Relaxed structures from a DFT study of cleavage through a sheet of Pb on Mo sites in the (100) plane of Mo (Im-3m); 2.52 Pb per nm² or 1 per 4 primitive cells of the plane, neutral cell, cut between atomic planes 1.58 Å apart

They can include metastable forms, forms that only their symmetry keeps from distorting, and reference structures, such as a clean host or a free molecule. Many lattices were held, and may come from another functional. Learned potentials proposed many of the starting structures, and made any amorphous part.

A slab (39 Mo and 1 Pb atoms), relaxed in r2SCAN with the first 8 atoms held:
40
Lattice="6.3028 0 0 0 6.3028 0 0 0 26.7" pbc="T T F"
Mo 1.576 1.576 12.553
Mo 4.727 1.576 12.553
Mo 1.576 4.727 12.553
Mo 4.727 4.727 12.553
Mo 0 0 14.128
Mo 3.151 0 14.128
Mo 0 3.151 14.128
Mo 3.151 3.151 14.128
Mo 1.401 1.401 6.358
Mo 4.904 1.746 6.36
Mo 4.556 4.556 6.364
Mo 1.746 4.904 6.36
Mo 3.16 0.008 7.796
Mo 3.14 3.14 7.792
Mo 0.008 3.16 7.796
Mo 6.293 6.293 7.796
Mo 1.575 1.575 9.406
Mo 4.729 1.578 9.407
Mo 1.578 4.729 9.407
Mo 4.725 4.725 9.409
Mo 3.149 3.149 10.955
Mo 6.302 3.15 10.958
Mo 3.15 6.302 10.958
Mo 6.299 6.299 10.96
Mo 1.581 1.581 15.728
Mo 4.723 1.579 15.728
Mo 1.579 4.723 15.728
Mo 4.725 4.725 15.727
Mo 6.302 6.302 17.23
Mo 3.152 0.002 17.251
Mo 0.002 3.152 17.251
Mo 3.152 3.152 17.312
Mo 1.558 1.558 18.902
Mo 4.748 1.558 18.901
Mo 1.558 4.748 18.901
Mo 4.747 4.747 18.903
Mo 6.301 6.302 20.231
Mo 3.152 0.004 20.261
Mo 0.004 3.152 20.261
Pb 3.153 3.153 20.965

A periodic cell of the crystal with a sheet of the guest (Mo39Pb), relaxed in r2SCAN with its height free:
{"group": "P4/mmm", "cell": {"a": 6.303, "c": 15.867}, "sites": [["Mo", "1b", 0, 0, 0.5], ["Mo", "2e", 0, 0.5, 0.5], ["Mo", "2g", 0, 0, 0.1001], ["Mo", "2g", 0, 0, 0.2978], ["Mo", "2h", 0.5, 0.5, 0.1003], ["Mo", "2h", 0.5, 0.5, 0.2995], ["Mo", "4i", 0, 0.5, 0.0992], ["Mo", "4i", 0, 0.5, 0.2976], ["Mo", "4j", 0.2499, 0.2499, 0], ["Mo", "8r", 0.2431, 0.2431, 0.396], ["Mo", "8r", 0.25, 0.25, 0.1985], ["Pb", "1d", 0.5, 0.5, 0.5]]}
